Calculated properties

| formula | space group | functional | result |
|---|---|---|---|
| triclinic Zn₇Mo₁₆TcO₅₆ | #1 | HSE | calculated band gap 1.22 eV |
| KSr2Ti3ON5 | P4/nmm | r²SCAN | bulk modulus 111 GPa |
| monoclinic Gd₂GeO₅ | #14 | HSE | calculated band gap 5.63 eV |
| monoclinic TaS₂Cl₂ | #12 | the study of doping limits (r2SCAN+rVV10, against HSE06's band edges) | p-type doping limit above the valence-band top -0.30 eV; n-type doping limit below the conduction-band bottom 0.62 eV |